DFT results

CdMgTe6Zn4 [P3m1] by r2SCAN meta-GGA => formation energy -0.6 eV/atom
In3SbTe6Y2 [Cm] by DFT-LDA (remark: doubtful: it includes the strain energy of another functional's geometry) => formation energy -0.7 eV/atom
Fe5Hf [Cmmm] by DFT-LDA (remark: doubtful: it includes the strain energy of another functional's geometry) => formation energy 0.0 eV/atom
Ba3BrCl5 [Amm2] by r2SCAN+D3(BJ)-ATM => formation energy -3.0 eV/atom
MgAg2SbS4 [I-42m] by vdW-DF3-opt1 => formation energy -0.5 eV/atom
Al3As2P [I4/mmm] by TM (remark: doubtful: it includes the strain energy of another functional's geometry) => formation energy -0.2 eV/atom
Ge2Nb2YZr [P4mm] by HSE06 hybrid DFT => formation energy -0.8 eV/atom
Ag2MgSrZn2 [P-3m1] by PET-OMAD-S (machine-learned potential) => formation energy -0.2 eV/atom
BaEu3Zn2 [P4mm] by DFT (PBEsol) => formation energy -0.2 eV/atom
AgMgRuZr [P4mm] by DFT (PBEsol) => formation energy -0.3 eV/atom
HfTi3Zn4 [I4/mmm] by DFT (PBEsol) => formation energy -0.2 eV/atom
Bi2MgZnZr2 [Imma] by r2SCAN+SOC => formation energy -0.3 eV/atom
AuCuGa2S4 [I-4] by PET-MAD-S 1.6 (machine-learned potential) => formation energy -0.6 eV/atom
LaInOSe2 [Aem2] by HSE06 hybrid DFT => formation energy -2.0 eV/atom
BaO [F-43m] by HSE06 hybrid DFT (remark: doubtful: it includes the strain energy of another functional's geometry) => formation energy -2.5 eV/atom; vs expt.: BaO (cubic, Fm-3m): formation enthalpy = -548.1 kJ/mol (298 K)
Al2As2Ga2PSb [P2] by DFT (PBEsol) => formation energy -0.3 eV/atom
Al2As2InN [Imm2] by r2SCAN meta-GGA => formation energy -0.6 eV/atom
O4S4SiSn6 [F-43m] by DFT-LDA (remark: doubtful: it includes the strain energy of another functional's geometry) => formation energy -1.1 eV/atom
HfMoPt4 [Pmmm] by HSE06 hybrid DFT => formation energy -0.8 eV/atom
MgSe4Te2Zn5 [P3m1] by DFT (PBEsol) => formation energy -0.6 eV/atom
Br2I4Li2Th [C2/m] by DFT (PBEsol) => formation energy -1.5 eV/atom
Rh5Ru [P4/mmm] by MS-PBEl => formation energy 0.0 eV/atom
AgCu6Ge [P-6m2] by HSE06 hybrid DFT (remark: doubtful: it includes the strain energy of another functional's geometry) => formation energy 0.0 eV/atom
BrLiO2Sr2 [R-3m] by AM05 (remark: doubtful: it includes the strain energy of another functional's geometry) => formation energy -2.3 eV/atom
ZrSn3S7Se [P3m1] by vdW-DF3-opt1 => formation energy -0.8 eV/atom
Br4FeLi [I-4] by HSE06 hybrid DFT => formation energy -1.2 eV/atom
BaCuSrZn [R3m] by r2SCAN meta-GGA => formation energy -0.1 eV/atom
BaGe2MgPt [I-4m2] by DFT (PBEsol) => formation energy -0.6 eV/atom
BiF6Rh [R-3] by r2SCAN meta-GGA => formation energy -2.2 eV/atom
SeSi2TeZr2 [P4mm] by r2SCAN meta-GGA => formation energy -1.0 eV/atom
OSc2 [I41/amd] by MACE-MPA-0 (machine-learned potential) => formation energy -2.1 eV/atom
AgAlPdPt [P4mm] by HSE06 hybrid DFT (remark: doubtful: it includes the strain energy of another functional's geometry) => formation energy -0.8 eV/atom